Computed values

Crystal  Space group  Functional  Result
Mn2NiN2  C2/m, monoclinic  r2SCAN  average volume of nickel atoms by Bader partitioning 12.1 Å^3; average volume of manganese atoms by Bader partitioning 10.6 Å^3; average volume of nitrogen atoms by Bader partitioning 10.8 Å^3
AcMgCsF6  Imma, orthorhombic  HSE06  computed direct gap Eg^dir 8.30 eV; computed band gap with SOC 8.22 eV; computed Eg^dir (with SOC) 8.22 eV